Computed values

Within r²SCAN, X2-Y₂SiO₅ is found to have a highest polar longitudinal frequency of 1050 cm-1.